First-principles data

With DFT (r2SCAN), we obtain for GeSi3C3Sn (space group Pm) (+1.5% uniaxial strain along [001], other dimensions held) a calculated electronic band gap of 0.00 eV.
With DFT (PBEsol), we obtain for CaF2-type platinum dialuminide a near-Fermi-level density of states (DOS, window half-width ≈ 0.2 eV) of 0.392 states/eV per atom, an average band velocity magnitude at E$_{F}$ of 10.04 10⁵ m/s, an arithmetic mean of the Voigt and Reuss shear moduli of 41.21 GPa, a Young's modulus E in the Hill approximation of 112.5 GPa, an elastic constant C$_{11}$ of 184.6 GPa and an elastic constant C$_{12}$ of 115.2 GPa.
Calculations on Sb$_{2}$MnFeO$_{6}$ (space group R3) with revPBE (remark: not the ground state) yield a net magnetic moment μ of 0.77 μ_B/atom.
With DFT (LDA), we obtain for NbTaSe$_{5}$ (space group Pm) (remark: doubtful: it includes the strain energy of another functional's geometry) a ΔE$_{f}$ of -0.34 eV/atom.